Calculated properties

Q: What does r²SCAN give for an O atom (bonded to 1 In, 2 Ga and 1 Zn; 2.75 Å from the defect) at an O vacancy holding one H (charge -1; as H on metal; the missing O was bonded to 1 In, 1 Ga and 1 Zn; nearest metals In at 1.5 Å, Ga at 1.6 Å, Ga at 2.6 Å, Ga at 3.5 Å and Ga at 3.6 Å) in amorphous InGaZnO4 (remark: not checked against measurements; a learned potential made the glass; the structure isn't a minimum in HSE06; metals trap two of the electrons, and in HSE06 such forms are almost never as stable as charge +1; without the cell's charged background, about 0.2 eV higher per unit of positive charge; with the core hole its sign may differ)?
A: The O 1s XPS binding energy shift (initial-state approximation) referenced to the mean of all O sites in the defect-free film is 0.08 eV and the initial-state oxygen 1s core-electron binding energy minus that of the same atom without the defect is -0.15 eV.

Task: estimate the r²SCAN result for an O atom (bonded to 1 In and 3 Zn; 3.12 Å from the defect) at interstitial H (charge -1; as a hydroxyl; nearest metals Zn at 2.2 Å, Zn at 2.7 Å, In at 2.7 Å, Zn at 2.7 Å and Zn at 2.8 Å) in a-InGaZnO (In:Ga:Zn = 1:1:4) (remark: not checked against measurements; a learned potential made the glass; it may ionize in a larger cell; metals trap two of the electrons, and in HSE06 such forms are almost never as stable as charge +1; without the cell's charged background, about 0.2 eV higher per unit of positive charge; with the core hole its sign may differ).
Answer: O 1s XPS binding energy shift (initial-state approximation) referenced to the mean of all O sites in the defect-free film 0.17 eV and initial-state oxygen 1s core-electron binding energy minus that of the same atom without the defect 0.09 eV